reaction Al(CH3)2(Cp)* → Al(CH3)2* + (Cp)* on Al-terminated Ni2Al3(10-11)
functional: optB88-vdW//rev-vdW-DF2
remark: this method puts whole depositions too far uphill; an adsorbate's ring lies on the surface, and has nearly left its metal
ΔE_r (each adsorbed species calculated separately): -0.40 eV